{"formula": "Sr2GeSiN4", "sg": "#82", "case": "on the lattice of Ca2GeSiN4", "xc": "r2SCAN", "remark": "without LO-TO splitting", "top zone-centre optical mode [cm^-1]": 953}
{"formula": "Mg2Ge4S3Se3", "sg": "Cm", "xc": "rev-vdW-DF2", "remark": "doubtful: it includes the strain energy of another functional's geometry", "ΔE_f [eV per atom]": -0.66}
{"formula": "MgYAu2", "sg": "#225", "xc": "PBEsol", "stiffness matrix element C44 [GPa]": 20.88, "VRH Poisson's ratio": 0.397, "longitudinal sound velocity v_l (polycrystalline) [km/s]": 3.420, "v_t (polycrystal) [km/s]": 1.414, "Debye temperature Θ_D from the average sound velocity [K]": 175.6}
{"formula": "BaMnGa2Ge", "sg": "P4/mmm", "xc": "HSE06", "electronic DOS in a window of about ±0.2 eV centered on the Fermi energy [states/eV per atom]": 0.297, "Hill-averaged shear modulus G_H [GPa]": 60.77, "aggregate Young's modulus Y (VRH) [GPa]": 147.0, "stiffness matrix element C11 [GPa]": 211.9, "stiffness matrix element C12 [GPa]": 19.35, "stiffness matrix element C13 [GPa]": 15.46}
{"formula": "TiAg2In4", "sg": "P4/mmm", "xc": "PET-MAD-S 1.6 (machine-learned potential)", "ΔE_f [eV per atom]": -0.09}
{"formula": "ScAuGe", "sg": "#216", "case": "-1.6% uniaxial strain along [111]", "xc": "LDA", "theoretical direct band gap [eV]": 0.996}
{"formula": "Sr3AsClBr2", "sg": "P4/mmm", "xc": "PET-MAD-S 1.6 (machine-learned potential)", "lowest zone-centre optic mode frequency (negative when imaginary) [cm^-1]": 24.41}
{"formula": "Na4H2ClBr", "sg": "P2/m", "case": "at 6 GPa", "xc": "r2SCAN", "theoretical direct band gap [eV]": 4.694}
{"formula": "CaGeCl4", "sg": "#12", "xc": "r2SCAN+rVV10", "ΔE_f [eV per atom]": -1.82}
{"formula": "Sr3Ca3Pt3Ag2Au", "sg": "C2", "case": "+2.4% biaxial strain in the (100) plane, other dimensions held", "xc": "N12", "electronic DOS in a window of about ±0.4 eV centered on the Fermi energy [states/eV per atom]": 0.428, "strain energy per atom [meV per atom]": 9.425, "half-trace of the in-plane stress tensor (compression negative) [GPa]": 2.403}
{"formula": "RbAlSe2", "sg": "R-3m", "xc": "HSE06", "theoretical band gap [eV]": 2.67}
{"formula": "magnesite (MgCO3)", "sg": "#167", "case": "-0.75% biaxial strain in the (0001) plane", "xc": "PBEsol", "direction-averaged hole mass m_h (harmonic mean) [m0]": 2.872, "strain energy per atom [meV per atom]": 1.090, "half-trace of the in-plane stress tensor (compression negative) [GPa]": -2.189}